crystal; space group; case; method; remark; result
ScAl; Pm-3m, No. 221; dissolved Ta, chemical potentials bounded by the elemental phases or spontaneous vacancy formation, competing compounds not considered; PBEsol on r2SCAN geometries; the same calculation in r2SCAN missed its lab check; "Sc-rich equilibrium activation enthalpy of diffusion via V_Sc, with its most stable site as the zero of energy 4.55 eV; equilibrium activation energy for diffusion by the Sc vacancy mechanism, relative to its most stable site (Al-rich limit) 1.98 eV"
tmm adsorbed on Al-terminated NiAl(100); -; tmm: trimethylenemethane; optB88-vdW//rev-vdW-DF2; the same calculation in rev-vdW-DF2 missed its lab check; E_f (vs. CH₄(g), H₂(g)) 1.63 eV
Q³ α-cristobalite SiO₂(101) surface (4.9 SiOH nm⁻²); -; band of the antisymmetric C-H stretch of CH3 bonded to Si (6 modes per cell) at the reacting site before the step O-SiMe3* + ZnEt2 → O-ZnEt* + SiMe3Et (earlier: SiMe3(NMe2) binds at O-H and loses NMe2 as HNMe2), 1.6 nm² supercell; r2SCAN+rVV10; -; "mean bond distance of the stretching bonds 1.095 angstrom; Cartesian IFC between the bonded atoms in the bond direction 30.0 eV/Å²"
WC (tungsten carbide); P-6m2, No. 187; free-standing 1.49 nm diameter [10-10] nanowire, 84-atom W₄₂C₄₂ repeat unit; r²SCAN; magnetic here, unlike the bulk, perhaps spuriously; "mean change in bond length after relaxation, relative to the as-cut structure -1.6 %; maximum transverse internuclear separation d_max in the wire 14.0 angstrom"
m-HfO₂(-111) surface with mixed hydroxylation, 2.3 bridging and 2.3 terminal OH per nm²; -; reaction W(CO)6 → W(CO)5* + CO (neutral ligand's displacement), surface cell area 1.31 nm²; HSE06-D3(BJ)//r2SCAN+rVV10; "not checked against measurements; the barrier may be largely the molecule's release from another site"; "ΔE_TS with reactants at infinite separation as reference 0.39 eV; energy barrier of the reverse surface reaction, from adsorbed products 0.87 eV"
gaseous SiCl2(NMe2); -; name: dichloro(dimethylamido)silicon; binary-encounter-Bethe (BEB) theory on G0W0 levels//ωB97X-D3(BJ); this method missed its lab check; maximum total electron ionization cross section σ_max 18.3 Å²
bare θ-TaN(0001), ending in Ta; -; "N atom (in C2H6N; bonded to 2 C, and to 3 Ta of the surface) of reacted SiMe2(NMe2)2 (split into C4H12NSi (on Ta) and C2H6N (on Ta)), surface concentration Γ = 1.12 nm⁻²"; r2SCAN+rVV10; "the surface is metastable, as it has a lower form; other products may be lower"; "bonded N–C distance 1.48 angstrom; smallest r(N–Ta) to a substrate atom 2.29 angstrom; distance from N to the farthest surface Ta atom bonded to it 2.35 angstrom; vertical position with respect to the top non-H surface atom prior to adsorption 1.6 angstrom"
amorphous In-Ga-O with In:Ga = 1:1; -; "H atom (neighbours Ga at 1.63 Å (which has 2 O), In at 2.14 Å (5 O), In at 2.43 Å (5 O); nearest O at 2.57 and 2.63 Å) at an O vacancy holding one H (charge 0; as H on metal; the missing O was bonded to 3 In and 1 Ga; nearest metals Ga at 1.7 Å, In at 2.2 Å, In at 2.7 Å, In at 2.8 Å and Ga at 3.5 Å)"; LAK on r2SCAN geometries; "not checked against measurements; a learned potential made the glass; this form is never the stable one in HSE06"; "isotropic hyperfine constant A_iso of ¹H 125 MHz; ¹H A-tensor principal value (smallest by absolute value) 120 MHz; middle eigenvalue of the ¹H hyperfine matrix (ordered by magnitude) 123 MHz; ¹H hyperfine coupling tensor principal component (largest in magnitude) 133 MHz"